## W$_2$ZrN$_3$ (Immm), lattice fixed to that of ZrTi$_2$N$_3$
DFT-r2SCAN results
electronic density of states near the Fermi level (within about 0.2 eV): 0.519 states/eV per atom

## Hf$_2$I$_3$Br$_3$ (Pm)
DFT-r2SCAN results
remark: doubtful
electronic density of states near the Fermi level (within about 0.2 eV): 0.319 states/eV per atom

## Ni$_3$IrGeSi$_3$ (Pm)
DFT-PBE results
electronic density of states near the Fermi level (within about 0.2 eV): 0.276 states/eV per atom

## CuAu$_2$ (P$\bar{3}$m1), +0.75% biaxial strain parallel to (0001)
r2SCAN+D4 results
electronic density of states near the Fermi level (within about 0.2 eV): 0.273 states/eV per atom
⟨v$_F$⟩: 11.98 10⁵ m/s

## NbSTe (P-6m2)
r2SCAN+D3(BJ) results
electronic density of states near the Fermi level (within about 0.2 eV): 1.099 states/eV per atom

## HfTi3Si4 (Pm), +1% biaxial strain in the (001) plane, other dimensions held
DFT-PBEsol results
electronic density of states near the Fermi level (within about 0.2 eV): 0.296 states/eV per atom
strain energy: 3.242 meV per atom
average of the two in-plane principal stresses (tension taken as positive): 3.645 GPa

## Pb$_3$RhLa (I4mm)
DFT-PBE results
electronic density of states near the Fermi level (within about 0.2 eV): 0.374 states/eV per atom

## NiCoFe$_2$ (P4/mmm), +1% axial strain along [001] at fixed cross-section
DFT-PBEsol results
electronic density of states near the Fermi level (within about 0.2 eV): 1.199 states/eV per atom
⟨v$_F$⟩: 2.297 10⁵ m/s
electron spin polarization in an energy window around E$_F$: -76.07 %
maximum local spin moment: 2.679 μB
strain energy: 0.758 meV per atom
longitudinal stress in uniaxial tension (+) or compression (−): 2.240 GPa

## FeCo (R$\bar{3}$m)
WC results
electronic density of states near the Fermi level (within about 0.2 eV): 1.508 states/eV per atom
⟨v$_F$⟩: 2.626 10⁵ m/s
electron spin polarization in an energy window around E$_F$: -1.22 %
maximum local spin moment: 2.119 μB
experiment: FeCo (ordered CsCl type, Pm-3m): ordered moment = 3.05 μB (for Fe, approximate)

## Si$_4$GeCSn$_2$ (Cm), +0.75% biaxial strain parallel to (001)
DFT-r2SCAN results
electronic density of states near the Fermi level (within about 0.2 eV): 0.079 states/eV per atom
strain energy: 1.169 meV per atom
average of the two in-plane principal stresses (tension taken as positive): 1.242 GPa

## V$_2$Hf$_3$N$_5$ (R$\bar{3}$m)
DFT-PBE results
electronic density of states near the Fermi level (within about 0.2 eV): 0.510 states/eV per atom
electron spin polarization in an energy window around E$_F$: 21.38 %
maximum local spin moment: 0.678 μB

## ReTaSe$_4$ (P$\bar{6}$m2)
rSCAN results
electronic density of states near the Fermi level (within about 0.2 eV): 0.714 states/eV per atom